Computed values

DFT (r2SCAN) gives the (11-20) surface of rhombohedral ZnSnSbBi (space group #160) (4.5 Å slab) a nearest-neighbor distance averaged over all atoms of 2.710 Å, a film thickness measured between the outermost atomic centers of 3.200 Å and a shortest interatomic distance of 2.690 Å. DFT (r2SCAN) gives the (010) surface of orthorhombic Co2Sc7S2 (space group #44) (20.3 Å slab) a nearest-neighbor distance averaged over all atoms of 2.562 Å, a film thickness measured between the outermost atomic centers of 19.03 Å and a shortest interatomic distance of 2.398 Å. DFT-PBEsol predicts that a (100) film of SrSiAs2O8 (about 12 Å thick (on the ordered crystal's own axes), with Se for the outermost O) has a nearest-neighbor distance averaged over all atoms of 1.815 Å, a height difference Δz between the highest and lowest atoms of 12.63 Å and a distance from a substituent to the closest unsubstituted atom of the slab of 2.445 Å. DFT (r2SCAN) gives the (11-20) surface of trigonal InCdRbCl6 (space group #149) (10.0 Å slab) a nearest-neighbor distance averaged over all atoms of 2.553 Å, a film thickness measured between the outermost atomic centers of 9.566 Å and a shortest interatomic distance of 2.360 Å. DFT (r2SCAN) predicts that the (101) surface of Zr3Ti2Ag (space group P4/mmm) (11.9 Å film) has a nearest-neighbor distance averaged over all atoms of 2.917 Å, a film thickness measured between the outermost atomic centers of 10.65 Å and a shortest interatomic distance of 2.795 Å. DFT (r2SCAN) gives the (110) surface of monoclinic Al5NiCo2Ir2 (space group #10) (10.6 Å slab) a nearest-neighbor distance averaged over all atoms of 2.433 Å, a film thickness measured between the outermost atomic centers of 9.796 Å and a shortest interatomic distance of 2.308 Å. DFT (r2SCAN) gives the (100) surface of BaCaSb (space group P4/nmm) (4.9 Å film) a nearest-neighbor distance averaged over all atoms of 3.261 Å, a film thickness measured between the outermost atomic centers of 3.723 Å and a shortest interatomic distance of 3.132 Å. DFT (r2SCAN) gives the (010) surface of orthorhombic Rh2CaB2 (space group #70) (4.6 Å slab) a nearest-neighbor distance averaged over all atoms of 2.119 Å, a film thickness measured between the outermost atomic centers of 3.096 Å and a shortest interatomic distance of 1.922 Å. rev-vdW-DF2 predicts that a sheet of SnInSbTe4 (space group R3m) (1 layer) has a nearest-neighbor distance averaged over all atoms of 3.036 Å, a height difference Δz between the highest and lowest atoms of 10.91 Å and a lattice constant a of 4.335 Å. hybrid DFT (HSE06) gives the (11-20) surface of SrSn2Te3 (space group P-3m1) (6.8 Å film) a nearest-neighbor distance averaged over all atoms of 3.004 Å, a film thickness measured between the outermost atomic centers of 4.523 Å and a shortest interatomic distance of 2.898 Å. DFT (r2SCAN) predicts that the (110) surface of tetragonal Ir5TiSc4 (space group #123) (8.7 Å slab) has a nearest-neighbor distance averaged over all atoms of 2.678 Å, a film thickness measured between the outermost atomic centers of 6.962 Å and a shortest interatomic distance of 2.508 Å. DFT (r2SCAN) predicts that the (001) surface of tetragonal Pt2Rh (space group #141) (11.6 Å slab) has a nearest-neighbor distance averaged over all atoms of 2.719 Å, a film thickness measured between the outermost atomic centers of 9.679 Å and a shortest interatomic distance of 2.705 Å.